First-principles data

compound & symmetry & system & functional & remark & result \\
\hline
tetragonal ditantalum silicide (Ta2Si) & I4/mcm, tetragonal & unsupported 0.73-nm-thick nanosheet with (110) faces, made, [001] transport at 300 K, 7 atomic layers, two Ta-terminated surfaces with an as-cut outer Ta–Si interlayer distance of 0.75 Å & PBEsol + non-self-consistent spin-orbit coupling on rescaled r2SCAN geometries & not checked against measurements & G_ball/W 5.10 G₀/nm; Sharvin conductance per unit area 0.546 ×10¹⁵ S/m²; bulk-normalized ballistic conductance per area 1.68; fraction of bulk conductivity at the same constant scattering time 1.57 \\
rhombohedral lanthanum aluminum oxide & R-3c, rhombohedral & Sb(Al), net spin moment: 0 μB for charge +2, 1 μB for charge +1 & r²SCAN & one charge is never the lowest (negative U) & configuration-coordinate difference ΔQ between the q = +2 and q = +1 equilibrium geometries 1.63 amu^½ Å; maximum atomic displacement between charge states +2 and +1 0.11 Å \\
amorphous InGaO_x (In/Ga = 1/5) & - & O atom (bonded to 1 In and 3 Ga at 1.92 to 2.17 Å), defect-free quenched configuration #7 & r2SCAN with semicore states & such values missed their lab check; a learned potential made the glass & ¹⁷O C_Q 3.24 MHz \\
4H-SiC & P63mc & Ti on Si's site next to a vacancy of C, 4H polytype, charge -2, on the C site with 4 Si at 1.88 to 1.90 Å and the Si site with 4 C at 1.88 to 1.89 Å & r²SCAN & such values missed their lab check & mean C 1s BE shift vs. defect-free bulk in the initial-state approximation (2 atoms 2.6 Å from the defect centre, lower-valued of 2 groups at this distance) -1.29 eV; initial-state C 1s core-level binding energy shift relative to the pristine crystal for an atom 2.6 Å from the defect center (higher value of 2 inequivalent site types at that distance) -1.21 eV; initial-state C 1s core-level shift ΔE_B with respect to the perfect crystal for the atom at 3.0 Å from the defect centre -0.72 eV; initial-state C 1s core-level shift (CLS) in binding energy vs. pristine bulk, mean over 2 atoms 3.2 Å from the defect centre -0.93 eV; initial-state C 1s core-level shift (CLS) in binding energy vs. pristine bulk, mean over 2 atoms 3.5 Å from the defect centre -0.66 eV; initial-state C 1s core-level shift (CLS) in binding energy vs. pristine bulk, mean over 2 atoms 3.6 Å from the defect centre -0.56 eV \\
(100)-oriented LiF surface & - & ligand transfer F* + SiF2Cl2 → Cl* + SiF3Cl, which hands Cl to a top Li atom (originally bonded to 5 F), surface area of 1.18 nm² per cell & r2SCAN+rVV10 & - & length of the newly formed Cl-Li bond in the product 2.37 Å \\
interstitial N near the a-SiO2/a-InGaZnO4 interface & - & 1.8 Å into the amorphous InGaZnO4 from interface 2, bonded to 1 Ga + 2 O at charge +3, bonded to 1 In + 1 O + 1 Si + 1 Zn at charge -1 & HSE & one site in one model & total spin magnetic moment (q = +1) 2 Bohr magnetons; shortest interatomic distance from the N atom to a bonded neighbour, O, charge state +1 1.232 Å; intrinsic atomic orbital charge, N atom, q = +1 -0.19 e; Hirshfeld spin on the main spin-bearing atom, N, q = +1 1.01 Bohr magnetons \\
one S atom on defective freestanding ML 1H-WSe2 (single Se vacancy in the top plane) & - & - & RPBE-D3(0) on r2SCAN+rVV10 geometries & barely checked against measurements & E(host) + E(free atom) − E(host + atom) at the lowest-energy site 6.00 eV; change in adsorption energy from the pristine sheet to the deepest site, negative if more strongly bound -4.32 eV \\
aqueous oxidation of the Si-H bond of SiH(CH3)2-H (a cluster model of hydrogen-rich SiC or SiCO) by H2O2 & - & microsolvated by 3 additional H2O, etchant at 1 M, multistep oxidative route, not the lowest identified & r2SCAN-D4/SMD//B3LYP-D4 & this method missed its lab check & Gibbs free energy barrier at 25 °C (largest rise from the reactants or any preceding minimum) 144.1 kJ/mol \\
Ni substituting for Cu at the coincidence interface of Al-terminated θ-CuAl2(001) with Ta-terminated WC-type TaN(0001) & - & one solute atom per 1.08 nm², matched at 3:15 surface cells, rotated by 15°, TaN strained by 0.1% and -3.7% & RPBE & the same calculation in r2SCAN missed its lab check; an idealized interface, with no sites tried inside the TaN; the conductor would break within itself first; the fracture surfaces are metastable & Rice-Wang ΔW_sep per solute, solute retained on the cleaved CuAl2 surface (< 0 embrittling) 0.15 eV \\
interstitial Si near the interface of SiO2 on Si(001) (model 3) & - & 5.4 Å into the Si from interface 1, bonded to 4 Si at charge +2, bonded to 4 Si at charge -1, Fermi level at the VBM of Si, against Si & HSE & one site in one model; its depth differs with its charge; not checked against measurements & E_form(q = +2) 2.94 eV; E_form(q = +1) 3.53 eV \\
amorphous InGaO_x (In/Ga = 1/1) & - & O atom (bonded to 2 In and 1 Ga at 1.91 to 2.13 Å), defect-free quenched configuration #6 & r2SCAN with semicore states & such values missed their lab check; a learned potential made the glass & ¹⁷O C_Q 4.79 MHz \\
zinc-blende indium(III) phosphide & - & beryllium diffusing interstitially, path: the lowest for long-range travel, charge +2 & GGA-PBEsol & a rival form or path lies close; the same calculation in r2SCAN missed its lab check & ΔV_m (> 0 if the migration barrier rises under compression) -2.0 Å^3; strain derivative of the migration barrier for biaxial strain in the (001) plane (tensile positive), minimum over orientations 7 meV/%; biaxial strain sensitivity of the activation energy for migration, (001) plane, tension positive, signed maximum over orientations 8 meV/%; minimum strain derivative of the migration barrier over orientations, uniaxial stress along [110] (tensile strain positive) -22 meV/%; upper limit over orientations of the slope of hopping barrier versus tensile strain, uniaxial loading along [110] 29 meV/% \\
Ti/Au(111) (single adatom, B step, triangular microfacet) & - & - & r2SCAN+rVV10 & a lower site may have been missed; the adatom is metastable, as it's lower once it enters or rearranges the surface & energy change for attachment to the step from the lower terrace, relative to the terrace site -0.915 eV \\
a-InGaZnO (In:Ga:Zn = 3:1:1) & - & O atom (bonded to 3 In and 1 Zn; 3.05 Å from the defect) at an O vacancy holding two H (charge +2; as one H on metal and a hydroxyl; the missing O was bonded to 1 In and 2 Ga; nearest metals Ga at 1.9 Å, Ga at 2.2 Å, In at 2.8 Å, In at 3.4 Å and In at 3.5 Å) & r²SCAN & not checked against measurements; a learned potential made the glass; without the cell's charged background, about 0.2 eV higher per unit of positive charge; with the core hole its sign may differ & initial-state ΔBE(O 1s) vs. the O mean in the defect-free film 0.13 eV; initial-state O 1s core-level binding energy shift relative to the same atom in the defect-free structure 0.26 eV \\
(101)-oriented alpha-cristobalite SiO2 with 4.9 Q3 Si-OH surface sites per nm² & - & band of the Zr-O stretch of OH bonded to Zr (mixed with the bend of OH bonded to Zr; 2 modes per cell) at the reacting site before the step Zr-O-H* + HfCl4 → Zr-O-HfCl3* + HCl (earlier: ZrCl4 binds at O-H and loses Cl as HCl, then H2O replaces the grafted group's Cl with OH, releasing HCl (three times)), in-plane cell area of 1.6 nm² & rev-vdW-DF2 & - & average interatomic distance in the bonds that stretch 2.043 Å \\
Nb2O5 (amorphous) & - & one H2O molecule, lowest-energy site in one cell, centered 2.54 Å from the nearest atom of the pristine glass, shortest contact H–O 1.55 Å & r2SCAN on r2SCAN+rVV10 geometries & not checked against measurements; a learned potential made the glass; for the intact gas, which may also react with the glass & solution energy (relative to the free gas, negative if bound) -1.30 eV \\
free-standing (011) slab of polar orthorhombic (Pca21) HfO2 with 8 cation layers & - & c as the polar axis, O exchanged for F on the negative surface and F⁻ adsorbed on the positive surface, 3 of each per 1×2 cell of area 74 Å² & one-shot HSE06 on r2SCAN+rVV10 orbitals and geometries & not checked against measurements; includes the effect of the field from its faces' net charge; the bare film is only metastable; it may have no barrier to the lower form; only metastable & surface charge-pair formation energy E_f with respect to the clean film (per pair, HF in, H2O out, favorable if negative) -3.137 eV \\
amorphous InZnO_x (In/Zn = 1/1) & - & O atom (bonded to 1 In and 3 Zn; 3.26 Å from the defect) at interstitial H (charge -1; as a hydroxyl; nearest metals Zn at 2.3 Å, Zn at 2.5 Å, In at 2.8 Å, Zn at 3.3 Å and In at 3.3 Å) & LAK on r2SCAN geometries & such values missed their lab check; a learned potential made the glass; it may ionize in a larger cell; metals trap two of the electrons, and in HSE06 such forms are almost never as stable as charge +1; the sign means little, as η is near 1 & ¹⁷O C_Q -1.74 MHz \\
ordered Hf0.5Zr0.5O2 & Pc, monoclinic & N(O), at an O site coordinated by 2 Hf and 1 Zr (mean distance 2.11 Å), magnetic moment 0 μB in charge state +1 and 1 μB in charge state 0 & DD-r2SCAN & a lower electronic state was found; one charge is never the lowest (negative U); one vibration describes it poorly; such values missed their lab check & Huang–Rhys factor S for relaxation in charge state +1 from the geometry of charge state 0 36; effective harmonic phonon energy of the q = +1 potential energy curve in the +1/0 configuration coordinate diagram 57 meV; effective harmonic phonon energy of the q = 0 potential energy curve in the +1/0 configuration coordinate diagram 37 meV \\
CH3CH2I adsorbed on Ru(0001) precovered with 4.9 I per nm² & - & 1.02 nm² cell & r2SCAN+rVV10//rev-vdW-DF2 & the same calculation in rev-vdW-DF2 missed its lab check on clean surfaces & adsorption energy E_ads (negative = bound) -0.88 eV; weakening of adsorption relative to the clean surface (positive if weaker) 0.76 eV \\
amorphous Ga-Zn oxide (Ga:Zn = 1:1) & - & Zn atom (bonded to 5 O; to 4 O without the defect; 2.54 Å from the defect) at an O vacancy holding two H (charge +2; as one H on metal and a hydroxyl; the missing O was bonded to 2 Ga and 1 Zn; nearest metals Ga at 1.9 Å, Ga at 1.9 Å, Ga at 3.5 Å, Zn at 3.8 Å and Ga at 3.8 Å) & LAK on r2SCAN geometries & such values missed their lab check; a learned potential made the glass; includes a lasting rearrangement of the glass & ⁶⁷Zn C_Q 21.2 MHz \\
RuAl & Pm-3m & Re migration by the vacancy mechanism, on Al's site, paired with a vacancy of Al & PBEsol on r2SCAN geometries & the same calculation in r2SCAN missed its lab check; the vacancy wasn't relaxed in its final electronic state & diffusion activation energy at constant vacancy concentration 4.58 eV \\
the gas-phase abstraction Cu(iPr-amd) + Cl → Cu(CH3CH(CH3)NC(CH2)NCH(CH3)CH3) + HCl & - & iPr-amd: N,N'-diisopropylacetamidinate & ωB97X-D3(BJ) & - & Δ_rS(298 K, 1 bar) 22.1 J/(mol K); zero-point energy difference (products minus reactants) -18.4 kJ/mol \\
a-InGaZnO (In:Ga:Zn = 5:1:6) & - & Zn atom (bonded to 4 O at 1.96 to 2.12 Å), defect-free quenched configuration #6 & LAK on r2SCAN geometries & such values missed their lab check; a learned potential made the glass & ⁶⁷Zn C_Q 17.4 MHz \\